Relaxed structures from a DFT study of Sn at the Σ7 (0001) twist grain boundary in hcp Ru

They can include metastable forms and reference structures, such as a clean host or a free molecule. Learned potentials proposed many of the starting structures, and made any amorphous part.

A slab (251 Ru and 1 Sn atoms), relaxed in r2SCAN with the first 42 atoms held:
252
Lattice="12.3917 0 0 -6.1959 10.7316 0 0 0 36.44" pbc="T T F"
Ru -0.404 1.616 17.037
Ru 4.999 2.562 17.022
Ru 7.678 3.186 17.038
Ru 5.791 5.193 17.037
Ru -1.197 6.139 17.022
Ru 1.482 6.764 17.038
Ru -0.404 8.771 17.037
Ru 4.999 9.717 17.022
Ru -4.714 10.341 17.038
Ru 4.094 0.047 17.108
Ru 6.776 0.592 17.065
Ru 9.41 1.075 17.054
Ru 2.312 2.092 17.068
Ru 10.29 3.625 17.108
Ru 0.58 4.17 17.065
Ru 3.214 4.652 17.054
Ru 8.508 5.67 17.068
Ru 4.094 7.202 17.108
Ru 6.776 7.747 17.065
Ru -2.982 8.229 17.054
Ru 2.312 9.247 17.068
Ru 2.089 3.521 19.33
Ru 8.285 7.098 19.33
Ru 2.089 10.676 19.33
Ru 5.636 0.456 19.384
Ru 2.968 0.955 19.371
Ru 0.403 1.478 19.4
Ru 10.098 1.994 19.373
Ru 7.394 2.418 19.402
Ru 4.719 3.048 19.416
Ru -0.56 4.034 19.384
Ru 9.164 4.532 19.371
Ru 6.599 5.055 19.4
Ru 3.901 5.571 19.373
Ru 1.198 5.995 19.402
Ru -1.477 6.625 19.416
Ru 5.636 7.611 19.384
Ru 2.968 8.11 19.371
Ru 0.403 8.633 19.4
Ru -2.294 9.148 19.373
Ru -4.998 9.573 19.402
Ru 4.719 10.202 19.416
Ru 8.226 0.059 6.499
Ru 10.88 0.569 6.502
Ru 1.145 1.083 6.502
Ru 3.8 1.594 6.501
Ru 6.458 2.102 6.503
Ru 9.11 2.613 6.501
Ru -0.623 3.124 6.501
Ru 2.03 3.636 6.499
Ru 4.684 4.146 6.503
Ru 7.341 4.66 6.502
Ru -2.396 5.171 6.501
Ru 0.262 5.679 6.503
Ru 2.914 6.19 6.501
Ru 5.573 6.702 6.501
Ru 8.226 7.213 6.499
Ru -1.511 7.723 6.502
Ru 1.145 8.238 6.502
Ru 3.8 8.748 6.501
Ru 6.458 9.257 6.503
Ru -3.282 9.768 6.501
Ru -0.623 10.279 6.501
Ru 4.096 0.06 8.547
Ru 6.751 0.571 8.546
Ru 9.408 1.083 8.545
Ru -0.329 1.593 8.544
Ru 2.327 2.104 8.546
Ru 4.981 2.616 8.543
Ru 7.637 3.126 8.544
Ru -2.099 3.637 8.547
Ru 0.555 4.149 8.546
Ru 3.212 4.661 8.545
Ru 5.867 5.17 8.544
Ru 8.523 5.681 8.546
Ru -1.215 6.193 8.543
Ru 1.441 6.704 8.544
Ru 4.096 7.214 8.547
Ru 6.751 7.726 8.546
Ru -2.984 8.238 8.545
Ru -0.329 8.748 8.544
Ru 2.327 9.258 8.546
Ru 4.981 9.77 8.543
Ru -4.755 10.281 8.544
Ru 8.226 0.06 10.672
Ru 10.881 0.572 10.685
Ru 1.146 1.082 10.683
Ru 3.799 1.592 10.678
Ru 6.456 2.104 10.684
Ru 9.112 2.615 10.679
Ru -0.626 3.127 10.678
Ru 2.03 3.637 10.672
Ru 4.685 4.15 10.686
Ru 7.342 4.659 10.683
Ru -2.396 5.17 10.678
Ru 0.26 5.681 10.684
Ru 2.916 6.192 10.679
Ru 5.57 6.705 10.678
Ru -4.166 7.215 10.672
Ru -1.511 7.727 10.685
Ru 1.146 8.236 10.683
Ru 3.8 8.747 10.678
Ru 6.456 9.258 10.684
Ru -3.279 9.769 10.679
Ru -0.626 10.282 10.678
Ru 4.097 0.06 12.845
Ru 6.753 0.573 12.834
Ru 9.404 1.084 12.836
Ru -0.337 1.595 12.832
Ru 2.327 2.105 12.835
Ru 4.985 2.612 12.83
Ru 7.639 3.136 12.832
Ru -2.099 3.638 12.845
Ru 0.557 4.15 12.834
Ru 3.208 4.661 12.836
Ru 5.859 5.173 12.832
Ru 8.523 5.682 12.836
Ru -1.211 6.189 12.829
Ru 1.443 6.713 12.831
Ru 4.097 7.215 12.845
Ru 6.753 7.727 12.834
Ru -2.988 8.239 12.836
Ru -0.337 8.75 12.832
Ru 2.327 9.259 12.836
Ru 4.985 9.766 12.83
Ru -4.753 10.29 12.832
Ru 8.225 0.057 14.925
Ru 2.028 3.634 14.925
Ru 8.225 7.212 14.925
Ru 10.87 0.56 14.966
Ru 1.134 1.102 14.961
Ru 3.793 1.587 14.96
Ru 6.476 2.105 14.961
Ru 9.116 2.616 14.968
Ru -0.622 3.14 14.961
Ru 4.675 4.138 14.966
Ru 7.33 4.679 14.961
Ru -2.403 5.164 14.96
Ru 0.28 5.682 14.961
Ru 2.92 6.194 14.969
Ru 5.574 6.717 14.961
Ru -1.521 7.715 14.966
Ru 1.134 8.257 14.961
Ru 3.793 8.741 14.961
Ru 6.476 9.259 14.961
Ru -3.276 9.771 14.968
Ru -0.622 10.294 14.961
Ru 1.524 0.431 21.475
Ru 11.256 0.979 21.476
Ru 8.607 1.469 21.48
Ru 5.92 1.979 21.473
Ru 3.272 2.49 21.477
Ru 0.628 3.008 21.485
Ru 10.359 3.515 21.512
Ru 7.72 4.009 21.478
Ru 5.062 4.556 21.475
Ru 2.408 5.047 21.476
Ru -0.274 5.558 21.471
Ru -2.925 6.069 21.476
Ru 6.825 6.587 21.47
Ru 4.162 7.093 21.514
Ru 1.522 7.584 21.481
Ru -1.133 8.133 21.478
Ru -3.788 8.623 21.478
Ru 5.921 9.133 21.47
Ru 3.271 9.647 21.479
Ru 0.629 10.164 21.469
Ru -2.035 10.673 21.517
Ru 5.643 0.446 23.604
Ru 2.988 0.963 23.616
Ru 0.342 1.469 23.606
Ru 10.071 1.984 23.616
Ru 7.411 2.487 23.608
Ru 4.757 3.009 23.607
Ru 2.102 3.518 23.591
Ru -0.552 4.025 23.602
Ru 9.185 4.538 23.6
Ru 6.536 5.046 23.606
Ru 3.873 5.562 23.603
Ru 1.214 6.063 23.621
Ru -1.439 6.589 23.607
Ru -4.093 7.094 23.593
Ru 5.642 7.602 23.602
Ru 2.988 8.117 23.604
Ru 0.341 8.624 23.609
Ru -2.322 9.138 23.605
Ru -4.98 9.642 23.605
Ru 4.754 10.165 23.607
Ru 2.102 10.672 23.594
Ru 1.511 0.451 25.752
Ru 11.247 0.96 25.753
Ru 8.599 1.473 25.768
Ru 5.937 1.982 25.753
Ru 3.283 2.496 25.758
Ru 0.627 3.007 25.777
Ru -2.029 3.519 25.764
Ru 7.709 4.029 25.753
Ru 5.05 4.538 25.755
Ru 2.399 5.048 25.757
Ru -0.26 5.56 25.752
Ru -2.914 6.071 25.761
Ru 6.823 6.584 25.757
Ru 4.167 7.093 25.765
Ru 1.509 7.601 25.764
Ru -1.143 8.116 25.755
Ru -3.8 8.627 25.758
Ru 5.938 9.138 25.754
Ru 3.28 9.65 25.761
Ru 0.627 10.162 25.76
Ru -2.032 10.676 25.774
Ru 5.643 0.448 27.893
Ru 2.983 0.967 27.904
Ru 0.335 1.48 27.863
Ru 10.074 1.985 27.904
Ru 7.412 2.494 27.889
Ru 4.763 3.006 27.895
Ru 2.096 3.516 27.862
Ru -0.547 4.024 27.864
Ru 9.18 4.54 27.891
Ru 6.53 5.051 27.889
Ru 3.873 5.564 27.892
Ru 1.215 6.066 27.907
Ru -1.439 6.588 27.895
Ru -4.095 7.096 27.886
Ru 5.644 7.603 27.889
Ru 2.987 8.119 27.888
Ru 0.335 8.63 27.894
Ru -2.322 9.137 27.889
Ru -4.976 9.647 27.893
Ru 4.756 10.157 27.895
Ru 2.1 10.674 27.89
Ru 8.614 1.477 29.947
Ru 5.91 1.969 29.936
Ru 7.733 4.03 29.935
Ru 5.043 4.553 29.932
Ru -2.918 6.058 29.933
Ru 6.822 6.583 29.938
Ru 4.155 7.073 29.938
Ru 1.502 7.587 29.946
Ru -1.117 8.104 29.936
Ru -3.811 8.65 29.937
Ru 5.952 9.142 29.931
Ru 3.284 9.683 29.936
Ru 0.625 10.162 29.935
Ru -2.041 10.69 29.949
Ru 1.542 0.371 29.958
Ru 11.188 0.899 29.96
Ru 3.371 2.48 29.961
Ru 10.277 3.532 29.961
Ru 2.454 5.116 29.961
Ru -0.287 5.648 29.961
Sn 0.626 3.007 30.394

A slab (252 Ru and 1 Sn atoms), relaxed in r2SCAN with the first 42 atoms held:
253
Lattice="12.3917 0 0 -6.1959 10.7316 0 0 0 36.44" pbc="T T F"
Ru -0.404 1.616 17.037
Ru 4.999 2.562 17.022
Ru 7.678 3.186 17.038
Ru 5.791 5.193 17.037
Ru -1.197 6.139 17.022
Ru 1.482 6.764 17.038
Ru -0.404 8.771 17.037
Ru 4.999 9.717 17.022
Ru -4.714 10.341 17.038
Ru 4.094 0.047 17.108
Ru 6.776 0.592 17.065
Ru 9.41 1.075 17.054
Ru 2.312 2.092 17.068
Ru 10.29 3.625 17.108
Ru 0.58 4.17 17.065
Ru 3.214 4.652 17.054
Ru 8.508 5.67 17.068
Ru 4.094 7.202 17.108
Ru 6.776 7.747 17.065
Ru -2.982 8.229 17.054
Ru 2.312 9.247 17.068
Ru 2.089 3.521 19.33
Ru 8.285 7.098 19.33
Ru 2.089 10.676 19.33
Ru 5.636 0.456 19.384
Ru 2.968 0.955 19.371
Ru 0.403 1.478 19.4
Ru 10.098 1.994 19.373
Ru 7.394 2.418 19.402
Ru 4.719 3.048 19.416
Ru -0.56 4.034 19.384
Ru 9.164 4.532 19.371
Ru 6.599 5.055 19.4
Ru 3.901 5.571 19.373
Ru 1.198 5.995 19.402
Ru -1.477 6.625 19.416
Ru 5.636 7.611 19.384
Ru 2.968 8.11 19.371
Ru 0.403 8.633 19.4
Ru -2.294 9.148 19.373
Ru -4.998 9.573 19.402
Ru 4.719 10.202 19.416
Ru 8.225 0.061 6.5
Ru 10.879 0.571 6.503
Ru 1.144 1.085 6.503
Ru 3.799 1.596 6.502
Ru 6.457 2.104 6.503
Ru 9.109 2.615 6.502
Ru -0.624 3.126 6.502
Ru 2.029 3.638 6.5
Ru 4.683 4.148 6.503
Ru 7.34 4.662 6.503
Ru -2.397 5.173 6.502
Ru 0.261 5.681 6.503
Ru 2.913 6.192 6.502
Ru 5.572 6.704 6.502
Ru 8.225 7.215 6.5
Ru -1.513 7.725 6.503
Ru 1.144 8.24 6.503
Ru 3.799 8.75 6.502
Ru 6.457 9.259 6.503
Ru -3.283 9.77 6.502
Ru -0.624 10.281 6.502
Ru 4.095 0.062 8.548
Ru 6.75 0.573 8.546
Ru 9.407 1.085 8.546
Ru -0.33 1.595 8.545
Ru 2.326 2.106 8.547
Ru 4.98 2.617 8.544
Ru 7.636 3.128 8.545
Ru -2.1 3.639 8.548
Ru 0.554 4.151 8.546
Ru 3.211 4.662 8.546
Ru 5.866 5.172 8.545
Ru 8.522 5.683 8.547
Ru -1.216 6.194 8.544
Ru 1.441 6.705 8.545
Ru 4.096 7.216 8.548
Ru 6.75 7.728 8.546
Ru -2.985 8.239 8.546
Ru -0.33 8.749 8.545
Ru 2.326 9.26 8.547
Ru 4.98 9.772 8.544
Ru -4.755 10.283 8.545
Ru 8.225 0.062 10.672
Ru 10.88 0.574 10.686
Ru 1.145 1.083 10.684
Ru 3.799 1.594 10.679
Ru 6.455 2.105 10.685
Ru 9.112 2.617 10.68
Ru -0.627 3.129 10.678
Ru 2.029 3.639 10.672
Ru 4.684 4.151 10.686
Ru 7.341 4.661 10.684
Ru -2.397 5.171 10.679
Ru 0.259 5.682 10.685
Ru 2.916 6.194 10.68
Ru 5.569 6.706 10.678
Ru -4.166 7.216 10.672
Ru -1.511 7.728 10.686
Ru 1.145 8.238 10.684
Ru 3.799 8.748 10.679
Ru 6.455 9.259 10.685
Ru -3.28 9.771 10.68
Ru -0.627 10.283 10.678
Ru 4.097 0.061 12.846
Ru 6.752 0.574 12.834
Ru 9.404 1.085 12.837
Ru -0.337 1.596 12.832
Ru 2.327 2.106 12.836
Ru 4.985 2.613 12.83
Ru 7.638 3.137 12.832
Ru -2.099 3.639 12.846
Ru 0.557 4.151 12.834
Ru 3.208 4.662 12.837
Ru 5.859 5.174 12.832
Ru 8.523 5.683 12.836
Ru -1.211 6.19 12.83
Ru 1.442 6.714 12.832
Ru 4.097 7.216 12.846
Ru 6.753 7.728 12.834
Ru -2.988 8.24 12.837
Ru -0.337 8.751 12.832
Ru 2.327 9.261 12.836
Ru 4.985 9.767 12.83
Ru -4.754 10.291 12.832
Ru 8.224 0.058 14.925
Ru 2.028 3.635 14.925
Ru 8.224 7.212 14.925
Ru 10.87 0.561 14.966
Ru 1.134 1.103 14.961
Ru 3.793 1.587 14.961
Ru 6.476 2.105 14.961
Ru 9.116 2.617 14.969
Ru -0.622 3.14 14.961
Ru 4.675 4.138 14.966
Ru 7.33 4.68 14.961
Ru -2.403 5.164 14.961
Ru 0.28 5.682 14.961
Ru 2.92 6.194 14.969
Ru 5.574 6.718 14.961
Ru -1.521 7.715 14.966
Ru 1.134 8.257 14.961
Ru 3.793 8.741 14.961
Ru 6.476 9.26 14.961
Ru -3.276 9.771 14.969
Ru -0.622 10.295 14.961
Ru 1.523 0.432 21.48
Ru 11.258 0.978 21.479
Ru 8.605 1.468 21.477
Ru 5.92 1.979 21.472
Ru 3.271 2.491 21.478
Ru 0.629 3.009 21.472
Ru 10.359 3.516 21.514
Ru 7.719 4.008 21.477
Ru 5.062 4.556 21.477
Ru 2.409 5.045 21.477
Ru -0.274 5.556 21.472
Ru -2.924 6.068 21.477
Ru 6.825 6.587 21.469
Ru 4.163 7.094 21.513
Ru 1.523 7.586 21.477
Ru -1.134 8.133 21.477
Ru -3.786 8.623 21.477
Ru 5.921 9.134 21.472
Ru 3.271 9.646 21.478
Ru 0.629 10.163 21.47
Ru -2.033 10.67 21.514
Ru 5.643 0.446 23.601
Ru 2.988 0.963 23.604
Ru 0.341 1.469 23.608
Ru 10.07 1.984 23.606
Ru 7.41 2.486 23.605
Ru 4.755 3.01 23.608
Ru 2.103 3.515 23.594
Ru -0.554 4.023 23.604
Ru 9.185 4.538 23.603
Ru 6.537 5.046 23.605
Ru 3.874 5.561 23.603
Ru 1.215 6.063 23.605
Ru -1.44 6.588 23.607
Ru -4.094 7.094 23.591
Ru 5.643 7.601 23.602
Ru 2.988 8.115 23.602
Ru 0.341 8.623 23.607
Ru -2.322 9.138 23.603
Ru -4.982 9.641 23.609
Ru 4.757 10.163 23.61
Ru 2.103 10.671 23.591
Ru 1.51 0.453 25.762
Ru 11.251 0.962 25.76
Ru 8.592 1.471 25.76
Ru 5.938 1.982 25.752
Ru 3.28 2.494 25.758
Ru 0.627 3.002 25.765
Ru -2.028 3.515 25.764
Ru 7.708 4.029 25.754
Ru 5.052 4.538 25.753
Ru 2.398 5.049 25.76
Ru -0.258 5.56 25.754
Ru -2.915 6.071 25.759
Ru 6.823 6.583 25.759
Ru 4.168 7.093 25.766
Ru 1.512 7.606 25.757
Ru -1.144 8.115 25.756
Ru -3.798 8.624 25.76
Ru 5.939 9.137 25.751
Ru 3.28 9.647 25.761
Ru 0.626 10.16 25.76
Ru -2.027 10.67 25.767
Ru 5.647 0.45 27.893
Ru 2.993 0.964 27.883
Ru 0.333 1.472 27.905
Ru 10.066 1.985 27.883
Ru 7.409 2.493 27.894
Ru 4.763 3.007 27.897
Ru 2.108 3.517 27.881
Ru -0.556 4.029 27.884
Ru 9.179 4.541 27.895
Ru 6.529 5.049 27.896
Ru 3.875 5.563 27.893
Ru 1.218 6.071 27.89
Ru -1.438 6.582 27.894
Ru -4.09 7.09 27.891
Ru 5.645 7.599 27.896
Ru 2.988 8.114 27.892
Ru 0.333 8.626 27.896
Ru -2.323 9.136 27.889
Ru -4.98 9.644 27.885
Ru 4.759 10.153 27.885
Ru 2.103 10.671 27.886
Ru 8.597 1.474 29.939
Ru 5.929 1.981 29.938
Ru 3.294 2.497 29.938
Ru 10.355 3.524 29.939
Ru 7.707 4.021 29.939
Ru 5.05 4.546 29.938
Ru 2.395 5.049 29.939
Ru -0.255 5.561 29.938
Ru -2.906 6.065 29.939
Ru 6.829 6.582 29.94
Ru 4.17 7.101 29.941
Ru 1.508 7.598 29.936
Ru -1.145 8.125 29.936
Ru -3.799 8.633 29.94
Ru 5.934 9.127 29.937
Ru 3.281 9.652 29.938
Ru 0.634 10.158 29.938
Ru -2.03 10.667 29.94
Ru 1.571 0.402 29.958
Ru 11.176 0.937 29.957
Ru 0.644 3.08 29.959
Sn 0.329 1.472 32.099
